We ran HSE06 on TaVN2 (Pmm2) and found that its density of states within about 0.2 eV of the Fermi level is 0.040 states/eV per atom, its shear modulus (Hill average) is 271.1 GPa, its Young's modulus (Hill average) is 650.0 GPa, its Poisson's ratio (Hill average) is 0.199, its longitudinal speed of sound in a polycrystal is 7.997 km/s and its transverse speed of sound in a polycrystal is 4.904 km/s.
When In6N5As (P31m) is calculated with PBEsol (remark: without LO-TO splitting), the top optical phonon is 554 cm⁻¹.
When CdKClBr2 (P21/m, #11) is calculated with WC, the energy of formation is -1.46 eV per atom.
When ZrTe2 (R-3m) is calculated with rVV10, the density of states within about 0.2 eV of the Fermi level is 0.303 states/eV per atom and the mean Fermi velocity is 4.525 10⁵ m/s.